Calculated properties

According to a mean-field microkinetic model on optB88-vdW//rev-vdW-DF2 (worse than guessing on published processes), thermal ALD of CuAl2 on Al-terminated θ-CuAl2(001) from Cu(hfac)(cod), then AlCl3, then H2 (doses: 10 Pa for 2 s then 100 Pa for 10 s then 100 Pa for 10 s, with 5 s purges, cod: 1,5-cyclooctadiene, hfac: hexafluoroacetylacetonate) (remark: this model missed its lab check; the precursor already loosens a ligand as it lands; the model has no sink for the precursor's carbon, so any that stays limits growth; saturation is unsure, as dense layers rebuild the surface; no growth of CuAl2, with solid Al2O3 favoured; that may be false, as this functional puts deposition too far uphill) has a net Al growth per cycle (100 °C) of -0.0086 atoms/nm², a net Cu growth per cycle (100 °C) of 0.00 atoms/nm², a net Al growth per cycle (200 °C) of 0.00 atoms/nm² and a net Cu growth per cycle (200 °C) of 0.00 atoms/nm².

According to a mean-field microkinetic model on optB88-vdW//rev-vdW-DF2 (worse than guessing on published processes), thermal ALD of ZrAl3 on Al-terminated D023-ZrAl3(110) from Zr(CH3O)(MeCp)2(CH3), then Al(N(CH3)2)3, then H2 (doses: 10 Pa for 2 s then 100 Pa for 10 s then 100 Pa for 10 s, with 5 s purges) (remark: this model missed its lab check; the model has no sink for the precursor's carbon, so any that stays limits growth; saturation is unsure, as dense layers rebuild the surface; no growth of ZrAl3, with solid ZrN favoured; that may be false, as this functional puts deposition too far uphill) has a net Al growth per cycle (100 °C) of 0.00 atoms/nm² and a net Zr growth per cycle (100 °C) of 0.00 atoms/nm².

At the level of a mean-field microkinetic model on optB88-vdW//rev-vdW-DF2 (worse than guessing on published processes), thermal ALD of Ni2Al3 on Al-terminated Ni2Al3(10-11) from Ni(acac)2, then Al(CH3)3 (doses: 10 Pa for 2 s then 100 Pa for 10 s, with 5 s purges, acac: acetylacetonate) (remark: this model missed its lab check; the precursor already loosens a ligand as it lands; the model has no sink for the precursor's carbon, so any that stays limits growth; no growth of Ni2Al3, with solid Al2O3 favoured; that may be false, as this functional puts deposition too far uphill) shows a net Al growth per cycle (100 °C) of 0.00 atoms/nm² and a net Ni growth per cycle (100 °C) of 0.00 atoms/nm².

At the level of a mean-field microkinetic model on RPBE//rev-vdW-DF2 (worse than guessing on published processes), thermal ALD of CuAl on Al/Cu-terminated η2-CuAl(001) (axes b < c < a) from Cu(hfac)(cod), then Al(CH3)2Cl, then H2 (doses: 10 Pa for 2 s then 100 Pa for 10 s then 100 Pa for 10 s, with 5 s purges, cod: 1,5-cyclooctadiene, hfac: hexafluoroacetylacetonate) (remark: this model missed its lab check; the precursor already loosens a ligand as it lands; the model has no sink for the precursor's carbon, so any that stays limits growth; saturation is unsure, as dense layers rebuild the surface; the cycles deposit an excess of the co-reactant's metal, with solid C favoured; not yet steady) shows a net Al growth per cycle (400 °C) of 47 atoms/nm² and a net Cu growth per cycle (400 °C) of 0.0082 atoms/nm².

At the level of a mean-field microkinetic model on RPBE//rev-vdW-DF2 (worse than guessing on published processes), thermal ALD of RuAl on Al/Ru-terminated RuAl(110) from Ru(Me-amd)2(CO)2, then Al(C2H5)3 (doses: 10 Pa for 2 s then 100 Pa for 10 s, with 5 s purges, Me-amd: N,N'-dimethylacetamidinate) (remark: this model missed its lab check; the precursor already loosens a ligand as it lands; the model has no sink for the precursor's carbon, so any that stays limits growth; no growth of RuAl, with solid C favoured; that may be false, as this functional puts deposition too far uphill; not yet steady) shows a net Al growth per cycle (400 °C) of 0.073 atoms/nm² and a net Ru growth per cycle (400 °C) of 0.00 atoms/nm².

At the level of a mean-field microkinetic model on RPBE//rev-vdW-DF2 (worse than guessing on published processes), NiAl grown by thermal ALD on Al-terminated NiAl(100) with sequential pulses of Ni(CH2CHCH2)2 and then Al(CH3CH(CH2)CH3)3 (doses: 10 Pa for 2 s then 100 Pa for 10 s, with 5 s purges) (remark: this model missed its lab check; growth from the precursor alone may be false; the model has no sink for the precursor's carbon, so any that stays limits growth; no growth of NiAl; that may be false, as this functional puts deposition too far uphill) shows a net Al growth per cycle (100 °C) of 0.00 atoms/nm² and a net Ni growth per cycle (100 °C) of 0.00 atoms/nm².

According to a mean-field microkinetic model on rev-vdW-DF2 (worse than guessing on published processes), thermal ABC-type ALD of RhAl (A = RhF6, B = Al(CH3)3, C = H2) on Al/Rh-terminated RhAl(110) (doses: 10 Pa for 2 s then 100 Pa for 10 s then 100 Pa for 10 s, with 5 s purges) (remark: this model missed its lab check; saturation is unsure, as dense layers rebuild the surface; by-products leave only because the model's crowding weakens their binding; self-limited growth, off the film's composition, with solid AlF3 favoured; the amount may depend on the film's assumed reach; the cycles swing, perhaps falsely, and their mean is taken) has a net Al growth per cycle (300 °C) of 0.97 atoms/nm².